DFT results

crystal	space group	theory	modulus of elasticity in shear [GPa]	elastic modulus [GPa]
CaBeSi	P6₃/mmc	r2SCAN+rVV10	58	136
NaNbSiO5	Pnma	DFT-r2SCAN	62	156